clean Cu(111), reaction [C4H9S]* + MoCl5 → Cl* + [C4H9S]MoCl4 at a full inhibitor layer of butanethiol (bound by BuSH → C4H9S* + ½ H2; 6.1 per nm²), less one molecule per cell,, 1.48 nm² cell, gas at 10 Pa | transition-state theory on rev-vdW-DF2//r²SCAN+rVV10 (remark: not checked against measurements; each molecule is taken to wait as the bound ion; from a constrained structure, not a true saddle; the adsorbed precursor is ionized, so this holds only at about one per cell; the top may be a constrained point on the way into the layer; with estimated vibrations) | Arrhenius activation energy Ea with the adsorbed state as initial state, T = 400 °C: 0.64 eV | log k (base 10, k in s⁻¹) for the surface reaction from the adsorbed state at 400 °C: 7.4
SrCa2In2Ge (space group Cmcm), r2SCAN structure, axes a < b < c | LAK | ρ₀λ product along a (constant mean free path approximation): 14.5 ×10⁻¹⁶ Ω m² | ρλ along the b axis at constant λ: 96.2 ×10⁻¹⁶ Ω m² | resistivity–mean free path product for transport along c, constant-λ approximation: 111 ×10⁻¹⁶ Ω m² | constant-mean-free-path ρλ (harmonic mean over the three principal axes): 33.9 ×10⁻¹⁶ Ω m²
wurtzite GaN alloyed with Sc at 41.7% of the cation sites, (0001) film at -1% biaxial strain, one quasi-random Ga28Sc20N48 cell, uniform polarization reversal through the layered hexagonal structure | DFT (r2SCAN) (remark: the same calculation in r2SCAN+rVV10 missed its lab check; real films switch at far lower fields) | intrinsic switching field from the maximum slope of the energy path, forward: 25.5 MV/cm | intrinsic coercive field from max. dE/dP along the path, backward switching: 25.3 MV/cm
loss of one H atom from adsorbed N(CH₃)₃ to the Al/Rh-terminated RhAl(110) surface, leaving CH₃N(CH₂)CH₃* and H* | RPBE//rev-vdW-DF2 | forward activation barrier from the adsorbed reactant: 0.99 eV | transition-state energy referenced to the vapor-phase reactant: 0.87 eV
diamond cubic Si (space group Fd-3m), interstitial C next to interstitial H, charge -1, C1 symmetry, local vibrational mode: the 4th highest of 6 | DFT (r2SCAN) | KE(defect C)/KE(mode): 0.71 | kinetic energy fraction of the mode localized on the larger contributor of the 2 Si neighbors at 1.88 Å from the defect C: 0.09 | KE(defect H)/KE(mode): 0.09 | fraction of the mode's kinetic energy on a Si atom 1.89 Å from the defect's C atom: 0.06 | lesser of the fractional contributions to the mode kinetic energy from the 2 Si neighbours 1.88 Å away from the C of the defect: 0.05 | vibration angle of the defect's C atom from a ⟨111⟩ direction: 16 °
N at the Σ5 (310)[001] symmetric tilt grain boundary in bcc Mo, interstitial, 3.19 solute atoms per nm² | LAK + Landauer transport (remark: the same calculation in r2SCAN missed its lab check on pure metals' clean boundaries) | additional specific resistance due to the solute: 0.338 fΩ m² | Sharvin-corrected specific resistance: 1.04 fΩ m² | mean probability of electron backscattering at the interface: 55.2 % | specific Landauer conductance (per unit area): 0.5304 ×10¹⁵ S/m²
the reaction cyclo[CCCH2CH2CCHCH2CH]* → cyclo[CCCH2CH2CCCH2CH]* + H* on Ir(111) | rev-vdW-DF2 (remark: not checked against measurements) | energy of reaction with all species adsorbed separately: -0.07 eV
F transfer from adsorbed Al(CH₃CH(CH₂)CH₃)2F to the Al-terminated Al₃Ti(110) surface to leave adsorbed Al(CH₃CH(CH₂)CH₃)2 | RPBE//rev-vdW-DF2 (remark: only an estimate, as no saddle converged) | forward activation barrier from the adsorbed reactant: 0.43 eV | transition-state energy referenced to the vapor-phase reactant: 0.24 eV
Cl atom elimination from SiCl₂(C₂H₄) upon gas-phase electron capture to leave the SiCl(C₂H₄)⁻ anion | PBE0-D3(BJ)//ωB97X-D3(BJ) (remark: not checked against measurements) | thermodynamic threshold energy at 0 K: 2.32 eV
otherwise clean Si₀.₅Ge₀.₅(001)-(2×1) strained to the Si lattice constant (−2.0%), reaction SiH2CH3* → SiH(CH3)* + H* (decomposition of an adsorbed fragment; the group's H moves to a surface Si atom that is three or more bonds from its site, and its Si atom bonds to a surface Ge atom that is two bonds from its site) at the two atoms of one dimer (Si-SiH2CH3 and Si-H), 2.36 nm² cell | HSE06-D3(BJ)//r²SCAN+rVV10 (remark: r2SCAN+rVV10 missed its lab check on barriers; a spin crossing wasn't calculated; a state with two lone dangling bonds may have a lower, spin-polarized form; a structure isn't fully relaxed; one random arrangement of the alloy) | barrier height with respect to the start of the path: 1.11 eV | reverse reaction barrier: 1.22 eV
adlayer of CuCp on Al-terminated θ-CuAl2(001), 1.46 nm² cell | optB88-vdW//rev-vdW-DF2 (remark: not checked against measurements) | ΔEf per adsorbate at 0.7 nm^-2 vs. Cu(s), CH₄(g), H₂(g), mean: 5.32 eV | ΔEf per adsorbate at 1.4 nm^-2 vs. Cu(s), CH₄(g), H₂(g), mean: 5.30 eV | ΔEf per adsorbate at 2.1 nm^-2 vs. Cu(s), CH₄(g), H₂(g), mean: 5.27 eV | ΔEf per adsorbate at 2.7 nm^-2 vs. Cu(s), CH₄(g), H₂(g), mean: 5.24 eV | ΔEf per adsorbate at 3.4 nm^-2 vs. Cu(s), CH₄(g), H₂(g), mean: 5.37 eV | ΔEf per adsorbate at 4.1 nm^-2 vs. Cu(s), CH₄(g), H₂(g), mean: 5.48 eV
organosilicate glass (SiCOH) with CH3/Si = 1 (Si₂₂C₂₂O₃₃H₆₆ model), reaction Si-O + HF → Si-F + H-O of one molecule with one Si-O bond, at one 1.64 Å bond picked for a low transition state, with the attacked Si bonded to 2 O and 2 C, and the leaving O to 2 Si at an angle of 137° to the bond, with the molecule beside it, before it reacts | r²SCAN+rVV10 (remark: the glass is a bond-switching model) | Bader effective charge of the Si being attacked: 3.03 e | net Bader charge on the departing O: -1.63 e | Bader charge of the fluorine from the molecule: -0.82 e | transferred-H Bader charge: 0.76 e